Within TASK on r2SCAN geometries, GaN:Zr (P6_3mc, N_Zr = 6.1×10²⁰ cm⁻³, substitutional on 1.39% of the Ga sublattice) (regularly spaced neutral dopants, constrained to the pristine r2SCAN cell, no SO coupling) (remark: not checked against measurements) is found to have a mean energy of the lowest Zr d level in the conduction band (above the valence band edge) of 4.48 eV, a bottom of the lowest Zr d level in the conduction band (above the valence band edge) of 4.44 eV, a top of the lowest Zr d level in the conduction band (above the valence band edge) of 4.52 eV, a filling of the lowest Zr d level in the conduction band of 0.0 % and a share on Zr of the lowest Zr d level in the conduction band of 63 %.
Within PBEsol ΔSCF on r2SCAN+rVV10 geometries, an F atom (in C5HF6O2; bonded to C; one of 6 alike) of reacted hexafluoroacetylacetone (enol) (split into C5HF6O2 (on Cu) and H (on O)) on pristine Cu$_2$O (111) facet (coverage 0.81 × 10¹⁴ cm⁻²) (remark: not checked against measurements; another termination may be more stable; the surface is metastable, as it has a lower form; includes a rearrangement of the slab; other products may be lower; less sure, as electrons probably drifted into a level that the hole pulls down) is found to have a core-level F 1s binding-energy shift (relative to F bonded to C in gaseous Hhfac, a mean over 6 such atoms) of -1.45 eV.
Within PBE0-D3(BJ)/SMD//B3LYP-D4, acid-mediated (H$_3$O⁺) hydrolytic scission of the Si–O bond in aqueous Si(OH)$_3$-OTi(OH)$_3$ (a molecular model of titanium silicate) (3 additional explicit water molecules, 1 M etchant, associative mechanism) (remark: this method missed its lab check; the metal has fewer neighbors than in many solids, so may react far more easily than its film; the metal may hold too few waters; forms with a further bridge, which can be much lower, were left out) is found to have a Gibbs energy barrier at 25 °C (largest rise from the reactants or any minimum reached first) of 59.7 kJ/mol and a log10 of the Eyring rate per bond in s⁻¹ (25 °C, 1 mol/L of etchant) of 2.3.
P on the In sublattice near the interface of an In$_{0.5}$Ga$_{0.5}$As film pseudomorphic to InP(001) (1.0 Å deep in InP from interface 1, site coordinated by 2 As and 2 P) was studied in TASK (remark: one site in one model; the same calculation in HSE06 missed its lab check), where its transition level above valence band of In0.5Ga0.5As (+2/+1) equals 0.38 eV and its transition level above valence band of In0.5Ga0.5As (+1/0) equals 0.55 eV.
Within rev-vdW-DF2 on r2SCAN+rVV10 geometries, the reaction Si-H + HCl → Si-Cl + H2 of one molecule with one Si-H bond in hydrogenated amorphous silicon carbonitride (a-SiCN:H, 21 at.% H, Si$_{46}$N$_{32}$C$_{26}$H$_{28}$ cell) (arithmetic mean across 3 typical bonds) (remark: the same calculation in r2SCAN+rVV10 missed its lab check on reaction energies; the glass is a bond-switching model; this glass's gap and easiest reactions may be those of defects; many such bonds gave no path) is found to have a reaction energy (from the free gas and the empty glass, with the by-product removed to the gas, negative if favourable) of -0.92 eV.
An I atom (in H2ISi; bonded to Si) of reacted SiH2I2 (split into H2ISi (on N) and I (with no bond to the surface)) on Si(100)-(2×1):H,NH$_2$ with one of each on every dimer and all NH$_2$ along the same edge of the row (coverage 0.85 × 10¹⁴ cm⁻²) was studied in r2SCAN ΔSCF on r2SCAN+rVV10 geometries (remark: not checked against measurements; other products may be lower), where its core-level I 3d5/2 binding-energy shift (relative to I bonded to Si in gaseous SiH2I2) equals -1.76 eV, its initial-state part of the I 3d5/2 shift (relative to I bonded to Si in gaseous SiH2I2) equals -0.41 eV and its final-state (screening) part of the I 3d5/2 shift (relative to I bonded to Si in gaseous SiH2I2) equals -1.35 eV.
Within DD-PBE0 on HSE06 geometries, the (Ga$_{\mathrm{Al}}$–V$_{\mathrm{Al}}$) defect complex in θ-aluminium oxide (charge -2, spin 1/2, on the Al site with 4 O at a mean 1.77 Å and the Al site with 4 O at a mean 1.77 Å, about C1 symmetry, nucleus: Al with 6 O at 1.81 to 2.09 Å, part of the defect, 6.33 Å from the atom with the most spin) (remark: the isotropic part lacks core polarization) is found to have an isotropic ²⁷Al hyperfine coupling a of -0.03 MHz and an axial ²⁷Al hyperfine coupling b (A∥ = a + 2b) of 0.07 MHz.
a free-standing (0001) film of 6 cation layers cut from hexagonal (P-3m1) La2O3 (indexed on a 3.9 × 3.9 × 6.1 Å cell, 2×2 cell, bare, doped with 2 N for O and 1 O vacancy per 53 Å² cell, dopants in the outermost cation layer) was studied in LDA on r2SCAN+rVV10 geometries (remark: the same calculation in r2SCAN+rVV10 missed its lab check), where its segregation energy from the film's middle (negative if favorable) equals -0.340 eV per N.
hydrogen transfer from adsorbed SiHF$_3$ to the Si-terminated HfSi(210) surface (b < c < a setting) to form adsorbed SiF$_3$ was studied in r2SCAN+rVV10//rev-vdW-DF2 (remark: the same calculation in rev-vdW-DF2 missed its lab check), where its activation barrier from the adsorbed reactant equals 0.19 eV and its energy of the transition state relative to the gas-phase reactant equals -1.01 eV.
the first intermediate in the wet F⁻ etch of silicon nitride, cleaving the Si-N bond of the cluster model Si(NH$_2$)$_2$(OH)-NHSiH$_3$ in aqueous solution (4 further explicit waters, etchant at 1 mol/L, associative path; at this point: adduct) was studied in B3LYP-D4/C-PCM, where its Si-N distance (bond to the leaving group) equals 1.751 Å, its Si-F distance (new bond) equals 1.818 Å and its angle between the new bond and the bond to the leaving group equals 87 degrees.
A surface Zr atom (bonded to 6 O; 1.3 Å below the adsorbate-free surface's top heavy atom) beside the adsorbed product of the step O-H* + (O)2Zr(NMe2)2* → (O)3Zr(NMe2)* + HNMe2 (earlier: Zr(NMe2)4 binds at O-H and loses NMe2 as HNMe2, then the grafted group loses NMe2 as HNMe2 to another O-H) on surface-hydroxylated m-ZrO$_2$($\bar{1}$11) (4.5 OH_br/nm²) (coverage 0.75 × 10¹⁴ cm⁻²) was studied in PBEsol ΔSCF on r2SCAN+rVV10 geometries (remark: its lab check passed, but had no case like this; its calibration, in a metal, may not carry over; the product may have lower forms; less sure, as electrons probably drifted into a level that the hole pulls down; less sure for a transition metal in a compound), where its core-level Zr 3d5/2 binding energy (from the vacuum level of the adsorbate-free surface, calibrated to one measured line) equals 186.07 eV.
Within RPBE on r2SCAN geometries, the recoil ejection of H2O from the surface of SiO$_2$ α-quartz (0001) with 9.7 Q2 silanols per nm², subsequently modified by adding 0.7 HF per nm² (non-covalently held H$_2$O, kicked as one body along the outward surface normal, O depth 0.68 Å from the topmost atom, 1.44 nm² cell, 0 K) (remark: not checked against measurements) is found to have a frozen-atom removal energy (to take neutral H2O far away with every atom frozen) of 0.45 eV.
the hydrolysis of the Si-Si bond in SiF$_3$-SiH$_2$SiH$_3$ (a cluster model of silicon) in aqueous solution (3 additional explicit water molecules, pure water, associative mechanism) was studied in B3LYP-D4/C-PCM (remark: this method missed its lab check), where its Gibbs energy rise at 25 °C (between the two points that set ωB97M-V's barrier) equals 104.0 kJ/mol.
a single Ni adatom at an A step (with a square microfacet) of Pd(111) was studied in transition-state theory on r2SCAN+rVV10 with PBEsol's prefactor (remark: this method missed its lab check on barriers; the slab's magnetism may be an artefact), where its rate per path of hopping on the terrace (25 °C) equals 5.7e+09 s⁻¹, its rate per path of hopping on the terrace (100 °C) equals 2e+10 s⁻¹ and its rate per path of hopping on the terrace (250 °C) equals 8.2e+10 s⁻¹.
Within DD-RSH-CAM, the Pd$_{\mathrm{i}}$ defect in Ge$_4$Se$_3$S in P$\bar{1}$ (ordered alloy) (remark: a lower state may be missing; less sure for a partly filled d or f shell; a charge may not be stable; this method missed its lab check) is found to have a transition level above valence band (+2/+1) of 0.17 eV, a transition level below conduction band (+2/+1) of 1.25 eV, a transition level above valence band (+1/0) of 0.41 eV and a transition level below conduction band (+1/0) of 1.01 eV.
Within LAK on r2SCAN geometries, Si (Fd-3m) with Mn on 1.56% of the Si sites (7.7×10²⁰ cm⁻³) (periodic array of neutral dopants, at the undoped r2SCAN lattice, site symmetry -43m, no spin-orbit coupling) (remark: not checked against measurements) is found to have a shift of the conduction band edge on doping (aligned at the host's cores) of 0.044 eV, a spectral weight kept by the conduction band edge of 86 %, a share of the conduction band edge on Mn of 12 % and a spin splitting of the conduction band edge (minority minus majority) of -0.110 eV.